Computed values

At the r²SCAN level, Mg on Ta's site in TaSi2 in P6222 shows a q_Bader(Mg) of 1.64 e, a local magnetic moment on Mg of 0.0 Bohr magnetons, a relaxation volume of 3.0 Å^3, a closest Mg-Si contact of 2.61 Å and a closest Mg-Ta contact of 3.24 Å.
According to r²SCAN, an added Mg atom (bonded to 5 O at 1.93 to 2.33 Å; 2.5 Å into the amorphous Al2O3 from the electrode's outer plane) at Mg on Al's site (2.5 Å into the amorphous Al2O3 from the electrode's outer plane) in a stack of Mo(110)/amorphous Al2O3/Mo(110) with an excess of 6.2 O atoms nm⁻² (remark: one small model of the interface; the stack has a lower, rebuilt form) has a Bader charge on Mg in the ground state of 1.75 e and an increase in electron population on the core-hole atom from states within about 1 eV of the Fermi energy of 0.03.